With PBEsol, we obtain for HfZr2Nb2C2N3 [Imm2] (+0.8% axial strain in the [100] direction) an average DOS within approximately ±0.2 eV of the Fermi level of 0.317 states/eV per atom, a ΔE vs. the undeformed cell of 0.911 meV/atom and a uniaxial stress (+ tensile, − compressive) of 3.383 GPa.